| compound | symmetry | theory | remark | calculated band gap [eV] |
|---|---|---|---|---|
| Na3Ti2VO6 | P-1 | HSE06 hybrid DFT | - | 1.8 |
| Hf3FeAl3Si2 | P-62m | r2SCAN meta-GGA | - | 0.0 |
| MnIBr | P21/c | HSE06 hybrid DFT | - | 3.6 |
| C15H9F5N2O3 | P-1 | HSE06 hybrid DFT | - | 3.5 |
| Li4Y3InS8 | R-3m | HSE06 hybrid DFT | - | 2.1 |
| K3Sm2SbTe6 | C2/m | HSE06 hybrid DFT | 4f levels left out | 2.4 |
| Na3Ca2EuBiSb2 | Amm2 | HSE06 hybrid DFT | - | 1.1 |
| Sr4Ce3NpN8 | R-3m | HSE06 hybrid DFT | - | 1.2 |